{"compound": "orthorhombic InIr4Fe3", "space_group": "Pmmm", "method": "r2SCAN", "remark": "doubtful: it includes the strain energy of another functional's geometry", "formation energy [eV/atom]": -0.09}
{"compound": "tetragonal Al2YLaO6", "space_group": "P4/mmm", "method": "PW91", "remark": "doubtful: it includes the strain energy of another functional's geometry", "formation energy [eV/atom]": -3.27}
{"compound": "MgO", "space_group": "Fm-3m", "experiment": "formation enthalpy = -143.84 kcal/mol, or -3.1188 eV/atom (fcc, 298 K)", "method": "LDA", "formation energy [eV/atom]": -3.06}
{"compound": "cubic PtTiSi", "space_group": "F-43m", "method": "r2SCAN", "formation energy [eV/atom]": -1.04}
{"compound": "orthorhombic CdPb3Te4", "space_group": "Imma", "method": "PET-OMAD-S (machine-learned potential)", "formation energy [eV/atom]": -0.33}
{"compound": "akimotoite (magnesium metasilicate)", "space_group": "R-3", "experiment": "formation enthalpy = -1486.6 kJ/mol (ilmenite, 298 K)", "method": "LAK", "remark": "doubtful: it includes the strain energy of another functional's geometry", "formation energy [eV/atom]": -2.96}
{"compound": "cubic AlGaNi2", "space_group": "Fm-3m", "method": "LDA", "formation energy [eV/atom]": -0.57}
{"compound": "rhombohedral Cd3MgS3Se", "space_group": "R3m", "method": "PBE", "formation energy [eV/atom]": -0.82}